Task: estimate the HSE06 at r²SCAN's lattice result for F on O's site next to Si on Ge's site in rutile GeO2 (space group P42/mnm) (charge +1, C2v symmetry).
Answer: shortest Si–O bond length at the defect 1.702 Å and average F–Ge bond length over 2 bonds to the defect F 2.012 Å